DFT (PBEsol) predicts that Ag substituting for Ti in Ti3Pt (Pm-3n) (1 in 24) has a ΔE_sub of 0.90 eV.